1. Hf5Te4 (I4/m), (110) surface: r²SCAN (remark: on (110), next to Hf) r2SCAN activation energy for dissociation of adsorbed H2O 0.87 eV, r2SCAN H2O(g) dissociative chemisorption barrier 0.09 eV, r2SCAN dissociative adsorption energy of H2O (adjacent fragments) -1.57 eV, transition-state (TS) energy for H2O splitting at the r2SCAN level 0.089 eV
2. Mo2O5 (I-4): r²SCAN bulk modulus B 170 GPa
3. Ba3Zn4 (Cmcm): r²SCAN theoretical band-gap energy 0.0 eV
4. Ag3InBi2(310) surface (Cmcm): RPBE (remark: relaxed again to a b axis 6% longer than its try's) hydrogen adsorption energy calculated with the RPBE functional 0.55 eV, sulfur adsorption energy calculated with the RPBE functional 0.00 eV, difference in energy of adsorption (H minus S) at the GGA-RPBE level 0.56 eV
5. BiCuTe2 (Pnma): the study of doping limits (r2SCAN+rVV10, against HSE06's band edges) upper limit of the Fermi level under n-type doping, measured down from the CBM 0.25 eV, VBM-referenced Fermi energy at the hole-doping limit -0.20 eV, higher of the two doping limits, each measured into the gap from its band edge 0.25 eV
6. shandite Co3InSnS2: HSE theoretical band-gap energy 0.7 eV
7. Ta11RuSi24 (C2), ruthenium dissolved at low concentration: r²SCAN dopant solution energy -0.65 eV, dopant solution energy at the solubility limit 1.05 eV, ΔV per solute atom -5.1 Å^3, vacancy–solute binding energy Eb 0.57 eV
8. Sc3Pd4In(111) surface (Im-3m): r²SCAN specific surface energy 1.3 J/m^2
9. triclinic CaGe2O5: HSE06 (on a learned potential's structures, which DFT didn't relax again where its forces were small, with any size correction from that potential's own relaxations, and in HSE06's lattice) (remark: here with no correction for the supercell's size) copper interstitial migration energy along the most favorable pathway (HSE06) 1.442 eV
10. LaScIr (P4/nmm), (100) surface: r2SCAN+rVV10 WF 2.8 eV
11. YNiC2 (Amm2): r²SCAN total magnetic moment per atom 0.0 μB/atom
12. beta-CaB4O7: r²SCAN ρ 3.35 g/cm³, decomposition energy ΔEd (compound minus competing phases) 6 meV atom⁻¹, cohesion energy 6.69 eV/atom
13. Lu6MnIn5O18 (Cm): r2SCANh theoretical minimum direct band gap 2.76 eV, ρ 8.26 g/cm³, decomposition energy ΔEd (compound minus competing phases) 30 meV atom⁻¹
14. Ti3SnO7 (P21): r²SCAN volume per atom 12 A^3/atom
15. orthorhombic YNiO3 perovskite(121) surface: r²SCAN specific surface energy 1.4 J/m^2
16. Gd7Ti8O26 (P1): r2SCAN+U (remark: the magnetic order is undecided) maximum magnetic moment on an individual atom 6.83 μB, μ0M 0.17 T, energy by which FM order is favored over the best competing order -2 meV per magnetic atom
17. Ba2Hf7O16 (R-3): HSE theoretical minimum direct band gap 5.95 eV
18. Al4Si2O8(OH)F3 (Pc): HSE theoretical minimum direct band gap 7.86 eV
19. Cu(NH3)2(C2N3)2 (P21/c): r2SCAN+rVV10 rigidity modulus 8 GPa, elastic modulus (E) 20 GPa
20. ZnGaSnSb3 (C2221): r2SCAN+rVV10 weighted surface energy of the Wulff shape 0.69 J/m^2, proportion of the equilibrium particle surface occupied by the dominant facet type 22 %, flatness of the Wulff construction 1.041, elongation of the Wulff polyhedron 1.01, Wadell sphericity of the Wulff polyhedron 0.96, formation energy of a 5-nanometer particle 0.042 eV/atom
21. Ni4TiGeO8 (F-43m): r2SCAN+U+rVV10 volume per atom 10 A^3/atom
22. BaAg3F6 (Cmmm): r²SCAN ΔHf -2.1 eV/atom
23. Al8As7N (F-43m): r2SCANh total magnetic moment per atom 0.0 μB/atom
24. ordered CdSe0.2S0.8 (R3m), Ge substitutional on S (Ge_S): r2SCAN+rVV10, against HSE06's band edges depth of the donor charge transition level from the CBM 1.00 eV, acceptor transition level relative to the valence band maximum 1.26 eV, deepest defect energy level (above the VBM or below the CBM, whichever is closer) 0.72 eV
25. MgRu2Si (Cmcm): r²SCAN total magnetic moment per atom 0.0 μB/atom
26. La2RuN3 (Immm): r²SCAN bulk modulus B 159 GPa
27. Rh2PtSn4 (R-3m): r²SCAN ρ 10.21 g/cm³, decomposition energy ΔEd (compound minus competing phases) 33 meV atom⁻¹, cohesion energy 4.69 eV/atom, electronic density of states at the Fermi level N(EF) 0.36 per eV per atom
28. MgHg2Te3 (Cc), Fe interstitial (Fe_i): the study of a defect (r2SCAN+rVV10, against HSE06's band edges) defect formation energy at mid-gap under the most favorable growth conditions 1.35 eV, interstitial formation energy at mid-gap (elemental reference) 1.35 eV
29. perovskite CaTcO3: r²SCAN bulk modulus B 190 GPa
30. Pb3Zr2TiO9 (P3m1): r²SCAN ρ 7.92 g/cm³, decomposition energy ΔEd (compound minus competing phases) 36 meV atom⁻¹, cohesion energy 5.98 eV/atom
31. NaZn4As3 (R-3m), (10-14) surface: the study of adsorption in HSE06+D4 (starting from r2SCAN's structures) CO adsorption energy (HSE06+D4) -0.30 eV
32. Ti4SnSb (P-6m2), (11-20) surface: r²SCAN (remark: on (11−20), with the saddle 0.51 eV below the gas) r2SCAN H2O(g) dissociative chemisorption barrier 0.00 eV